TaNb2N3 (C2/m) was studied in r²SCAN, where its mean atomic volume equals 10.8 A^3/atom.